{"compound": "cubic yttrium oxide", "system": "Al_Y-Va_O pair, charge +1, spin 1/2, on the Y site with 6 O at a mean 2.28 Å, about C1 symmetry, nucleus: Y with 5 O at 2.21 to 2.37 Å, with the most spin", "method": "DFT-HSE06", "N↑ − N↓ in the atom's Voronoi cell [electrons]": 0.236, "atomic s spin population ρ_s (PAW sphere) [electrons]": 0.017, "p-orbital spin population in the atom's PAW sphere [electrons]": 0.042, "d contribution to the site's PAW-sphere spin magnetisation [electrons]": 0.055, "N_f↑ − N_f↓ in the atom's PAW sphere [electrons]": 0.003}
{"compound": "amorphous GeSe2", "system": "reaction Se-Se + CH3OH → Se-OCH3 + H-Se of one molecule with one Se-Se bond, at one 2.38 Å bond picked for a low transition state, with the attacked Se bonded to 1 Ge and 1 Se, and the leaving Se to 1 Ge and 1 Se at an angle of 96° to the bond", "method": "r2SCAN+rVV10", "remark": "this method missed its lab check on reaction energies; a learned potential made the glass; counted from a lower form of the glass", "energy of reaction from the separated gas molecule and glass, negative when energetically favored [eV]": 0.91}
{"compound": "two-layer HfSSe on ZrS2 heterostructure in the AbC AcB stacking, with S-Hf-Se sequence from the bottom in the top layer", "system": "sites lettered from the bottom, anions in capitals, strained to a common lattice", "method": "HSE06 on r2SCAN+rVV10 geometries", "remark": "not checked against measurements", "computed E_g [eV]": 1.3}
{"compound": "Sc-substituted m-phase ZrO2 (P21/c) with a Sc cation fraction of 12.5% and a compensating O-vacancy fraction of 3.12%", "system": "clamped to the polar phase's (001) plane at +2% biaxial strain, in its own lowest orientation, one quasi-random Zr28Sc4O62 cell", "method": "DFT-r2SCAN", "remark": "not checked against measurements", "shortest cell edge in the pseudocubic setting [Å]": 5.174, "intermediate pseudocubic lattice parameter [Å]": 5.175, "longest pseudocubic axis [Å]": 5.356}
{"compound": "the gas-phase protolysis ReCl5 + (CH3)3CNH2 → Re((CH3)3CNH)Cl4 + HCl", "method": "PW6B95-D3(BJ)//ωB97X-D3(BJ)", "remark": "the same calculation in ωB97M-V missed its lab check on transition metals' reaction enthalpies; strong spin-orbit coupling is left out", "ΔH_rxn at 298 K [kJ/mol]": -56.1}
{"compound": "rutile tin dioxide", "system": "N_O-H_i pair, charge 0, Cs symmetry, local vibrational mode: the 3rd highest of 4, a bend or wag of H across its bond to N", "method": "DFT-r2SCAN", "ν_harm(¹⁵N) − ν_harm(¹⁴N) for isotopic substitution of the defect N [cm^-1]": -3.1}
{"compound": "F on PtSi(011) (b < a < c), Si-terminated and precovered with 10.1 Si adatoms/nm²", "system": "1.58 nm² cell", "method": "RPBE//rev-vdW-DF2", "remark": "the same calculation in rev-vdW-DF2 missed its lab check on clean surfaces", "adsorption energy ΔE_ads (exothermic negative) [eV]": -5.18, "adsorption energy relative to that on the clean surface (positive = destabilized) [eV]": 0.12}
{"compound": "inward migration of atomic oxygen at the (10-11) surface of ruthenium", "system": "the most weakly bound atom of an adsorbed layer of 10.6 O atoms/nm² (7 per cell), with the others left on the surface, from its most stable site on the surface to that up to 2.15 Å deep", "method": "RPBE on rescaled rev-vdW-DF2 geometries", "remark": "not checked against measurements", "overall energy barrier without zero-point correction [eV]": 2.53}
{"compound": "bare ZnO(10-10) in the wurtzite structure", "system": "ordered monolayer of the carboxylic acid C12H25NO2 (R-COOH → RCOO* + H*, R = 11-aminoundecyl, H* on a surface anion)", "method": "rev-vdW-DF2", "remark": "this kind of calculation missed its lab check", "SAM packing density with the lowest energy per adsorbate (2.98 vs 3.98 vs 4.47) [molecules/nm²]": 2.98}
{"compound": "AlN (0001) face with adsorbed fluorine (F/top-layer Al atomic ratio = 0.75)", "system": "surface F atom (bonded to Al, and to Ga of the adsorbate; 0.1 Å below the adsorbate-free surface's top heavy atom) beside intact adsorbed GaMe3, coverage 1.00 per nm²", "method": "r2SCAN+rVV10", "remark": "the slab has an unscreened polarization field; at best metastable, as a reacted form is lower; a bond of the surface opens", "length of the F–Al bond [Å]": 1.72, "surface–adsorbate F–Ga bond length [Å]": 1.97}
{"compound": "MoOCl3(ads) → MoOCl2(ads) + Cl(ads) on Mo(110) at a CH3 precoverage of 7.1 nm⁻²", "system": "1.12 nm² cell", "method": "harmonic transition-state theory on RPBE//rev-vdW-DF2", "remark": "the barrier may be too high, as the path starts above the reactants' lowest state; the saddle has no imaginary mode on a rigid slab; the layer rearranges into a higher form than its reference, and a lower one may exist; an earlier saddle may be higher; may be too fast, as any rise to the separated fragments isn't counted", "log10(reaction probability per collision from the gas) at 300 °C, site blocking by the layer ignored": -18.6}
{"compound": "Mo(110)/m-HfO2(010)/Mo(110) stack with 5.6 extra O atoms per nm²", "system": "O atom (bonded to 1 Mo at 1.93 Å and 1 Hf at 1.98 Å with an angle of 111°; 2.4 Å from the defect's centre; 2.0 Å into the monoclinic HfO2(010) from the electrode's outer plane) at interstitial H (4.1 Å into the monoclinic HfO2(010) from the electrode's outer plane) in a stack", "method": "r2SCAN ΔSCF", "remark": "atoms' shifts narrowly missed their lab check; one small model of the interface; includes a wider rearrangement of the stack; atoms move off their sites; the shift's zero is unsure by a few tenths of an eV", "O 1s XPS chemical shift relative to the average binding energy 3–5.5 Å from the metal electrode in defect-free monoclinic HfO2(010) [eV]": -1.53}
{"compound": "hydroxylated α-cristobalite SiO2(101) (single silanols, 4.9 OH/nm²)", "system": "band of the Si-O stretch of OH bonded to Si (mixed with the bend of OH bonded to Si; motion of the slab's own bonds; 5 modes per cell) at the reacting site before the step O-H* + Si(nPr)Cl3 → O-Si(nPr)Cl2* + HCl, 1.6 nm² cell", "method": "rev-vdW-DF2", "remark": "such values missed their lab check in r2SCAN+rVV10", "harmonic vibrational frequency (intensity-weighted average) [cm^-1]": 894}
{"compound": "reaction Rh(EtCp)(cod)* + O* → Rh(cyclo[C(CHCH3)CHCHCHCH])(cod)* + OH* on Rh(111) precovered with 7.6 O per nm²", "system": "1.57 nm² cell, cod: 1,5-cyclooctadiene", "method": "rev-vdW-DF2", "remark": "the layer has a lower arrangement that the search missed; the search may have missed a lower arrangement of the layer", "r(C···H) of the scissile bond in the transition structure [Å]": 1.41, "H-O separation at the saddle point for the nascent bond [Å]": 1.21, "TS imaginary mode frequency with a frozen slab (absolute value) [cm^-1]": 1393, "Bader charge on the adsorbate in the transition state (net) [e]": 0.11, "zero-point vibrational energy correction to the forward reaction barrier [eV]": -0.18}
{"compound": "MoSi2 (molybdenum disilicide)", "space_group": "I4/mmm, tetragonal", "system": "decohesion at a (001) layer of scandium atoms substituting for molybdenum, C11b structure, 2.44 Sc per nm² or 1 per 4 primitive cells of the plane, neutral cell, cut between atomic planes 1.33 Å apart, with Si outermost on both sides", "method": "DFT-r2SCAN", "remark": "not checked against measurements", "change in rigid work of separation per Sc atom relative to the pure crystal [eV]": -1.17, "theoretical cohesive strength for rigid-block separation [GPa]": 32.5, "relative change in cohesive strength (peak traction) vs. the pure crystal [%]": -8.1}
{"compound": "bare GaSb(110)", "system": "reaction P2(g) → P2* (adsorption of a growth species), 1.58 nm² cell", "method": "HSE06-D3(BJ)//r2SCAN+rVV10", "remark": "not checked against measurements; includes a rearrangement of the surface", "adsorption energy E(surface + adsorbate) − E(surface) − E(free adsorbate) [eV]": -1.57}
{"compound": "gaseous CoCp(thf)⁻", "system": "in loosely held pieces, anion of: (cyclopentadienyl)(tetrahydrofuran)cobalt", "method": "ωB97M-V//ωB97X-D3(BJ)", "remark": "the ion is at best metastable", "ground state multiplicity M": 4}
{"compound": "clean monoclinic ZrO2(001) surface", "system": "etch step *ZrF + HF(g) → *ZrF-F + H (on 1 O), where F is shared with Zr (HF splitting its H-F bond; once the site has reacted with 1 HF), 1.07 nm² cell", "method": "r2SCAN+rVV10", "remark": "not checked against measurements; the surface is metastable, as it has a lower form", "reactant adsorption energy (negative if bound) [eV]": -0.86, "reaction energy ΔE_r (product relative to isolated reactants) [eV]": -2.57}
{"compound": "perovskite SrTiO3 with 4 Ba for Sr in 8 formula units", "system": "one quasi-random cell, (111) film at 0% biaxial strain, space group Cc, pseudocubic axes a ≤ b ≤ c", "method": "r2SCAN+rVV10", "remark": "not checked against measurements; for one orientation of the dopants; the cell is polar, so this may be a frozen ferroelectric's response; omits the quantum motion that keeps real SrTiO3 non-polar; includes local shifts around the defects", "formal-charge ionic polarization [μC/cm2]": 17.9}
{"compound": "diamond (carbon)", "system": "Sb_C defect, charge 0, spin 1/2, about C3v symmetry, nucleus: C with 4 C at 1.54 to 1.55 Å, 6.13 Å from the atom with the most spin", "method": "r2SCAN on HSE06 geometries", "remark": "the cell is far too small for this state; in a test radical the isotropic part was over 25% off the all-electron value", "A_iso(¹³C) [MHz]": 37.9, "anisotropic ¹³C HFC A_aniso (A∥ = A_iso + 2A_aniso) [MHz]": 0.02}
{"compound": "gas-phase DI process e⁻ + Cr(CO)4(N2) → 2e⁻ + Cr(CO)3(N2)⁺ + CO", "method": "r2SCAN-D4//ωB97X-D3(BJ)", "0 K thermochemical limit for the reaction [eV]": 9.17}
{"compound": "magnesium aluminate spinel", "space_group": "Fd-3m, cubic", "system": "Ce_Al defect, with the pure elements as reservoirs", "method": "DFT-HSE06", "remark": "a hybrid suits this metal reservoir poorly; not checked against measurements", "defect formation enthalpy with the Fermi energy at midgap [eV]": 1.70, "stable charge state q at midgap E_F [e]": 1, "formation energy at the VBM for charge state +1 [eV]": -1.89, "formation energy at the VBM for charge state 0 [eV]": 1.94, "formation energy at the VBM for charge state -1 [eV]": 9.04}
{"compound": "Si3H8* → SiH3SiHSiH3* + H* on Ni/Si-terminated NiSi(111) with 8.6 preadsorbed CO per nm²", "system": "1.16 nm² cell", "method": "r2SCAN+rVV10//rev-vdW-DF2", "remark": "the same calculation in rev-vdW-DF2 missed its lab check on clean surfaces' barriers; the barrier may be too high, as the path starts above the reactants' lowest state; the surface itself rearranges; the layer rearranges into a higher form than its reference, and a lower one may exist", "transition-state energy referenced to the vapour-phase reactant [eV]": 1.32}
{"compound": "Ti2CN", "space_group": "I41/amd", "system": "Ir migration by the vacancy mechanism, an ordered alloy, on Ti's site, paired with a vacancy of Ti", "method": "optB86b-vdW on r2SCAN geometries", "remark": "the same calculation in r2SCAN missed its lab check; diffusion in real samples may be far faster", "Q with thermal equilibrium vacancies (relative to bulk Ti) [eV]": 9.58}